Q: What does PBE give for a neutral Cu antisite on the As site in ordered Cu₂Sb₀.₅As₀.₅ (space group P4mm) (supercell of 24 atoms)?
A: The average outward relaxation of the first-neighbor shell around the defect is -0.022 Å and the maximum host-atom displacement is 0.144 Å.

Task: estimate the PBE+D3(BJ) result for a neutral Sn antisite on the Ti site in TiSnS₃Se (space group P3m1) (supercell of 24 atoms).
Answer: average outward relaxation of the first-neighbor shell around the defect 0.109 Å and maximum host-atom displacement 0.192 Å

Q: What does PBEsol give for a neutral Ge antisite on the Si site in SnSi₂Ge₃ (space group I4̄m2) (supercell of 30 atoms)?
A: The average outward relaxation of the first-neighbor shell around the defect is 0.045 Å and the maximum host-atom displacement is 0.047 Å.

Q: What does PBE+D3(BJ) give for a neutral Hf vacancy (site 1 of 2) in Hf3SnS8 (space group P-3m1) (36-atom cell)?
A: The average outward relaxation of the first-neighbor shell around the defect is -0.257 Å and the maximum host-atom displacement is 0.971 Å.

Q: What does PBEsol give for a neutral vacant Hf site in Hf₂CN (space group R3̄m) (supercell of 28 atoms)?
A: The average outward relaxation of the first-neighbor shell around the defect is 0.112 Å and the maximum host-atom displacement is 0.131 Å.

Q: What does PBE give for a neutral vacant Ge site (site 1 of 4) in SnSi₄CGe₄ (space group Cm) (supercell of 30 atoms)?
A: The average outward relaxation of the first-neighbor shell around the defect is -0.390 Å and the maximum host-atom displacement is 0.635 Å.

Task: estimate the PBE result for a neutral O vacancy (3-fold site) in HfZr2TiO8 (space group I-4) (24-atom cell).
Answer: average outward relaxation of the first-neighbor shell around the defect -0.025 Å and maximum host-atom displacement 0.193 Å

Task: estimate the PBE+D3(BJ) result for a neutral vacant S site (next to 3 Hf) in HfMoS₄ (space group P6̄m2) (supercell of 24 atoms).
Answer: average outward relaxation of the first-neighbor shell around the defect 0.187 Å and maximum host-atom displacement 0.422 Å